Calculated properties

At the DFT (PBEsol) level, Cr2Mn (C2/m, No. 12) (biaxial ε∥ = -3%, (010) plane) shows a calculated band gap of 0.00 eV.
At the HSE06+D3(BJ) level, C4H6O2Se2 (P-1, No. 2) (same cell size and shape as C4H6O2S2) shows a calculated band gap of 2.71 eV.
According to optB88-vdW, SrPtAl2 (P21/m, No. 11) has a calculated band gap of 0.00 eV.
According to DFT (r2SCAN), La3Cu2Ge4 (C2/m, No. 12) has a calculated band gap of 0.00 eV.
According to vdW-DF3-opt1, Hg2Zn3Te5 (R3m, No. 160) has a calculated band gap of 0.00 eV.
At the Hartree-Fock level, Rb2SnPbAsBi (P3m1) (P3m1 order with 50% unlike pairs) (remark: doubtful) shows a calculated band gap of 3.76 eV.
According to mTASK, Ag3P11 (Cm, No. 8) ((001) in-plane biaxial strain of -4.5%, no out-of-plane cell relaxation) has a calculated band gap of 1.05 eV.
At the hybrid DFT (HSE06) level, Sr3ZrTi2O9 (P-3m1, No. 164) shows a calculated band gap of 3.74 eV.